Calculated properties

Crystal & Space group & Method & Lowest optical-branch frequency at the BZ center (negative for an imaginary mode) [1/cm] \\
\hline
HfNb$_{3}$C$_{2}$N$_{2}$ & P-6m2 & PBE & 93.51 \\
ordered In$_{0.375}$Ga$_{0.625}$P & P3m1 & PET-MAD-S 1.6 (machine-learned potential) & 31.52 \\